ilmenite-type magnesium metagermanate (R3̄, rhombohedral) (-1% uniaxial strain along [0001]) was studied in r2SCAN+D3(BJ), where its E_strain equals 0.873 meV atom⁻¹ and its uniaxial normal stress (compression negative) equals -2.918 GPa.

Within MEAM (force field), rock-salt NbC (Fm-3m) (+1.8% shear strain between [110] and [001]) is found to have an E_strain of 2.073 meV atom⁻¹ and a τ_shear of 3.108 GPa.

InBiO₂ (P6₃/mmc, hexagonal) (-2.4% biaxial strain in the (11-20) plane) was studied in r2SCAN+SOC (remark: doubtful), where its E_strain equals 13.79 meV atom⁻¹.

Within EAM (force field), L12 ZrPt₃ (Pm3̄m, cubic) (-0.75% biaxial strain in the (001) plane) is found to have an E_strain of -0.024 meV atom⁻¹ and a mean biaxial stress (tension positive) of 0.000 GPa.

Within r2SCAN meta-GGA, Al₂PAs (P4̄m2, tetragonal) (+2.4% uniaxial strain along [001], other dimensions held) is found to have an E_strain of 4.879 meV atom⁻¹ and a uniaxial normal stress (compression negative) of 3.004 GPa.

Within DFT-LDA, K₄SeSO₆ (P3m1, trigonal) (-1% biaxial strain in the (0001) plane) is found to have an E_strain of 0.816 meV atom⁻¹ and a mean biaxial stress (tension positive) of -0.770 GPa.

Within DFT (PBEsol), Cs2Al2P2S (C2/m) (+2% biaxial strain in the (001) plane, other dimensions held) is found to have an E_strain of 5.693 meV atom⁻¹ and a mean biaxial stress (tension positive) of 1.603 GPa.

ZrCoAs (F-43m) (+1.2% biaxial strain in the (001) plane) was studied in SCAN0, where its E_strain equals 4.943 meV atom⁻¹ and its mean biaxial stress (tension positive) equals 4.326 GPa.

Within DFT (PBEsol), half-Heusler NbIrGe (F-43m) (-3% uniaxial strain along [111]) is found to have an E_strain of 13.30 meV atom⁻¹ and a uniaxial normal stress (compression negative) of -7.905 GPa.

ZrS₂ (zirconium(IV) sulfide) (P6₃mc, hexagonal) (+3% uniaxial strain along [11-20], other dimensions held) was studied in rVV10, where its E_strain equals 8.035 meV atom⁻¹ and its uniaxial normal stress (compression negative) equals 3.575 GPa.

Within BEEF-vdW, NaLi3B2F10 (C2/m) (+1% biaxial strain in the (001) plane) is found to have an E_strain of 0.207 meV atom⁻¹ and a mean biaxial stress (tension positive) of 0.805 GPa.

BeTe (beryllium telluride) (F4̄3m, cubic) (+2.25% shear strain between [110] and [001]) was studied in DFT (PBEsol), where its E_strain equals 1.754 meV atom⁻¹ and its τ_shear equals 1.132 GPa.